Calculated properties

Compound, Space group, Method, Mean distance from Sn to its 7 nearest neighbours [Å], Mean distance from Pb to its 7 nearest neighbours [Å]
monoclinic Au₅Ga₂PbSn, No. 8, r2SCAN, 2.930, 3.015